First-principles data

Compound	Case	Functional	Remark	Result
Mo(111) with adsorbed Al(CH$_{3}$)$_{3}$Br	-	RPBE//rev-vdW-DF2	the same calculation in rev-vdW-DF2 missed its lab check; some starts fell apart, so it may be short-lived	formation energy relative to Al(s), HBr(g), CH$_{4}$(g) and H$_{2}$(g) 0.01 eV
RuF2 adsorbate on Ru(0001)	-	RPBE//rev-vdW-DF2	the same calculation in rev-vdW-DF2 missed its lab check	E$_{f}$ [reference phases: Ru(s), HF(g), H$_{2}$(g)] 0.59 eV
one N atom replacing one O atom in a-InGaZnO$_{4}$ at a reduced density of 5.53 g/cm³	on O site, pre-defect bond distances 1.87 Å to Ga and 2.11/2.24/2.42 Å to In, E$_{C}$ − E$_{F}$ = 0, w.r.t. ½N$_{2}$ and ½O$_{2}$	HSE06 (relaxed in HSE06)	a learned potential made the glass; not checked against measurements, and a related check on crystals missed; one site in one model	formation energy of the defect in the 0 charge state 4.89 eV; formation energy of the defect in the -1 charge state 3.80 eV
cyclo[CCH2CH2CHCHCH2CH2CH] adsorbed on Ir(111) precovered with 3.9 O per nm²	1.03 nm² surface supercell	RPBE//rev-vdW-DF2	the same calculation in rev-vdW-DF2 missed its lab check on clean surfaces	ΔE$_{f}$ [CH$_{4}$(g)/H$_{2}$(g) reference] 9.83 eV; change in adsorption energy relative to the clean surface (positive = weaker binding) 0.46 eV
N adatom on Rh(111) precovered with 5.0 CH$_{3}$C per nm²	1.01 nm² surface supercell	RPBE//rev-vdW-DF2	the same calculation in rev-vdW-DF2 missed its lab check on clean surfaces	ΔE$_{f}$ [NH$_{3}$(g)/H$_{2}$(g) reference] 1.02 eV; change in adsorption energy relative to the clean surface (positive = weaker binding) 0.26 eV
Cu(111) with adsorbed C2	-	r2SCAN+rVV10//rev-vdW-DF2	the same calculation in rev-vdW-DF2 missed its lab check	ΔE$_{f}$ [CH$_{4}$(g)/H$_{2}$(g) reference] 4.67 eV